| Formula | Case | Functional | Remark | Result |
|---|---|---|---|---|
| Mo substituting for Al at the Σ3 (112)[1-10] symmetric tilt grain boundary in CsCl-type IrAl | one solute atom per 0.88 nm² | DFT (r2SCAN) | not checked against measurements | Rice-Wang change in the work of separation per solute atom (negative if embrittling) (solute left where the cleavage finds it) 0.16 eV; change in the work of separation per area (solute left where the cleavage finds it) 0.03 J/m²; free-surface segregation energy from a substitutional site in bulk IrAl (negative if bound) (solute left where the cleavage finds it) -0.72 eV |
| Ru at the Σ7 (321)[-111] symmetric tilt grain boundary in fcc Rh | one solute atom per 0.81 nm² | RPBE | only its sign in r2SCAN was checked against measurements | Rice-Wang change in the work of separation per solute atom (negative if embrittling) (solute left where the cleavage finds it) 0.55 eV |
| P substituting for Sc at the coincidence interface of Al3Sc(111) with N-terminated wurtzite AlN(000-1) | one solute atom per 1.16 nm², matched at 4:13 surface cells, rotated by 13.9°, AlN strained by 3.2% and 3.2% | DFT (r2SCAN) | this method missed its lab check; an idealized interface, with no sites tried inside the AlN; the conductor would break within itself first; the fracture surfaces are metastable | Rice-Wang change in the work of separation per solute atom (negative if embrittling) (solute on the Al3Sc fracture surface) -0.86 eV; change in the work of separation per area (solute on the Al3Sc fracture surface) -0.12 J/m² |
| Zn in place of Cu at the θ-CuAl2(001) (Al-terminated)/TiN(001) coincidence interface | area per solute 0.72 nm², supercell with 1:4 surface cells, rotation angle 0°, in-plane strains in TiN of 0.3% and 0.3% | DFT (PBEsol) | the same calculation in r2SCAN missed its lab check; an idealized interface, with no sites tried inside the TiN | Rice-Wang change in the work of separation per solute atom (negative if embrittling) (solute on the CuAl2 fracture surface) -0.19 eV |